{"formula": "rhombohedral Zr3TaS8", "sg": "R-3m, rhombohedral", "case": "Nb at the Ta position (NbTa), sublattice concentration 1/4", "xc": "HSE06+D3(BJ)", "substitutional energy [eV]": 0.22}